Simulation summary

We ran r²SCAN on the NiTiHfSi₃(010) surface (Amm2) (5.6 Å thick) (remark: doubtful: it includes the strain energy of another functional's geometry) and found that its surface energy is 1.97 J/m2. When the (10-10) surface of Sc3Rh2PdGa3 (P-62m) (6.2 Å film) is calculated with r2SCAN+SOC (remark: doubtful: it includes the strain energy of another functional's geometry), the surface energy is 1.77 J/m2. When the Ca₃N₂(112̄0) surface (P3̄m1) (5.8 Å thick) is calculated with PET-MAD-S 1.6 (machine-learned potential), the surface energy is 1.31 J/m2. We ran LDA on the MnSrSi(100) surface (P4/nmm) (3.9 Å thick) (remark: doubtful: it includes the strain energy of another functional's geometry) and found that its surface energy is 1.33 J/m2. We ran PET-OMat-S (machine-learned potential) on the MnTa₄(100) surface (I4/m) (10.8 Å thick) and found that its surface energy is 2.59 J/m2. We ran PBEsol on the PtZr₂Ge(100) surface (P2₁/m) (10.2 Å thick) and found that its surface energy is 1.80 J/m2. We ran PBEsol on the In₄PdLa(110) surface (Cmcm) (4.4 Å thick) and found that its surface energy is 0.96 J/m2. We ran r2SCAN+SOC on the ZnSb₂(001) surface (P2₁/c) (8.6 Å thick) (remark: doubtful: it includes the strain energy of another functional's geometry) and found that its surface energy is 0.46 J/m2. When the Ag₂Pd₅(110) surface (C2/c) (9.0 Å thick) is calculated with PBEsol, the surface energy is 1.71 J/m2. When the Nb₉Ta(110) surface (P4/mmm) (6.9 Å thick) is calculated with r²SCAN, the surface energy is 2.27 J/m2. We ran PBEsol on the Al₂Cu₂Ag(100) surface (P4/mbm) (7.1 Å thick) and found that its surface energy is 1.28 J/m2. We ran r²SCAN on the (110) surface of Hf2FeIn (P4/mmm) (6.4 Å film) and found that its surface energy is 1.60 J/m2. We ran HSE06 on the Ga₄PdSc₅(110) surface (P4/mmm) (9.4 Å thick) (remark: doubtful: it includes the strain energy of another functional's geometry) and found that its surface energy is 1.28 J/m2. When the (110) surface of Ru2AuAl3 (P4/mmm) (10.9 Å film) is calculated with r2SCAN+SOC (remark: doubtful: it includes the strain energy of another functional's geometry), the surface energy is 1.85 J/m2. We ran r²SCAN on the (001) surface of AgCuO2 (P21/c) (7.2 Å film) and found that its surface energy is 1.17 J/m2. When the ZnSe(010) surface (Pmmn) (18.4 Å thick) is calculated with PBEsol+D3 (remark: doubtful: it includes the strain energy of another functional's geometry), the surface energy is 0.38 J/m2. As measured, ZnSe (F-43m) has a surface energy of 0.6 J/m² ((110) face, fracture energy, fracture experiments). We ran r²SCAN on the Cr₂ScYO₈(100) surface (I4̄m2) (6.9 Å thick) and found that its surface energy is 0.57 J/m2. We ran MACE-MPA-0 (machine-learned potential) on the ZnCuOS(112̄0) surface (P3m1) (5.0 Å thick) and found that its surface energy is 0.45 J/m2. We ran r²SCAN on the Sn₃Au₃Ca(110) surface (P2₁/m) (8.0 Å thick) and found that its surface energy is 0.55 J/m2. When the (010) surface of La5YAs6 (C2/m) (12.8 Å film) is calculated with PET-OMAD-S (machine-learned potential), the surface energy is 0.89 J/m2. We ran HISS on the Pd₆La₂P(0001) surface (R3̄m) (11.3 Å thick) (remark: doubtful: it includes the strain energy of another functional's geometry) and found that its surface energy is 0.93 J/m2. When the SnInCu(101) surface (P4₂/mmc) (7.3 Å thick) is calculated with HSE12 (remark: doubtful: it includes the strain energy of another functional's geometry), the surface energy is 0.64 J/m2. When the epsilon-SnAg₃(100) surface (7.2 Å thick) is calculated with r²SCAN, the surface energy is 0.72 J/m2. When the Zn₅RhY₆(010) surface (Cmmm) (14.8 Å thick) is calculated with HSE06 (remark: doubtful: it includes the strain energy of another functional's geometry), the surface energy is 1.18 J/m2. We ran PBEsol on the (11-20) surface of ScTlGeBr6 (P312) (3.5 Å film) and found that its surface energy is 0.17 J/m2. When the Ru₂LaSi₂N(100) surface (I4/mmm) (4.1 Å thick) is calculated with PBEsol, the surface energy is 1.99 J/m2. When the (11-20) surface of VMoC (P3m1) (7.4 Å film) is calculated with PBEsol, the surface energy is 3.71 J/m2. We ran PBEsol on the (010) surface of TaNbAsP (Cm) (8.4 Å film) and found that its surface energy is 2.77 J/m2. We ran r²SCAN on the MgRb₂HF₃(100) surface (Immm) (10.1 Å thick) and found that its surface energy is 0.41 J/m2. We ran r²SCAN on the Rh₅NbZr₆(001) surface (Immm) (20.6 Å thick) and found that its surface energy is 1.61 J/m2. We ran r2SCAN+rVV10 on the Co₂CaSi₂N(100) surface (I4/mmm) (5.5 Å thick) and found that its surface energy is 2.23 J/m2. We ran HSE06 on the Zr₄GeC₂As(112̄0) surface (P6̄m2) (8.4 Å thick) (remark: doubtful: it includes the strain energy of another functional's geometry) and found that its surface energy is 2.02 J/m2.